Ir2GeSi [No. 129] was studied in LDA, where its volume equals 14 Å³ per atom.

Hf4BP3 [No. 221] (at p = 6 GPa) was studied in MS1, where its volume equals 16 Å³ per atom.

Within r2SCAN, W5Ta2 [No. 12] (biaxial ε_∥ = +2%, (001) plane) is found to have a volume of 17 Å³ per atom.

Within PBEsol, InMg2SrGe [No. 107] (at p = 4.5 GPa) is found to have a volume of 23 Å³ per atom.

Within rev-vdW-DF2, Ni2CaSb2O4Se2 [No. 139] is found to have a volume of 16 Å³ per atom.

Within LAK, AgSbF4 [No. 123] is found to have a volume of 15 Å³ per atom.

SiZr3SnO10 [No. 160] was studied in r2SCAN, where its volume equals 10 Å³ per atom.

Ga4Cu2AsPSe4 [No. 21] was studied in r2SCAN, where its volume equals 22 Å³ per atom.

Pb2Cd2S2SeTe [No. 38] was studied in LDA, where its volume equals 30 Å³ per atom.

Within r2SCAN+rVV10, ScGe2SbTe5 [No. 156] is found to have a volume of 29 Å³ per atom.

Within HSE06, Mo4VNb [No. 11] (biaxial ε_∥ = +2.4%, (001) plane) is found to have a volume of 16 Å³ per atom.

CaGeS2O8 [No. 166] was studied in PBEsol, where its volume equals 12 Å³ per atom.

Co3MoSiGe3 [No. 1] (at p = 7.5 GPa) was studied in PET-OMat-S (machine-learned potential), where its volume equals 13 Å³ per atom.

Nb2BiKO6 [No. 121] was studied in LDA, where its volume equals 12 Å³ per atom.

Al4Ga3P6As [No. 160] was studied in PBEsol, where its volume equals 21 Å³ per atom.

Pt2Zn4GaSi [P-6] was studied in PBEsol, where its volume equals 15 Å³ per atom.

InLa2Te [No. 10] was studied in PBEsol, where its volume equals 33 Å³ per atom.

Within PET-OMat-S (machine-learned potential), In3Ag3Y2Gd [No. 38] (biaxial ε_∥ = +0.5%, (001) plane) is found to have a volume of 24 Å³ per atom.

Hg3SnSe4 [No. 121] ([100] axis strained uniaxially by -1%) was studied in PBEsol, where its volume equals 31 Å³ per atom.

Within PET-OMAD-S (machine-learned potential), Ga4B3As7 [No. 160] is found to have a volume of 19 Å³ per atom.

Y2CsH7 [No. 65] was studied in HSE06, where its volume equals 17 Å³ per atom.

Within r2SCAN, V2Co2Hf3Si5 [No. 25] is found to have a volume of 16 Å³ per atom.

Within PET-MAD-S 1.6 (machine-learned potential), MgAgInTe3 [Cm] is found to have a volume of 34 Å³ per atom.

Within HSE06+D3, carbon ditelluride [No. 136] is found to have a volume of 41 Å³ per atom.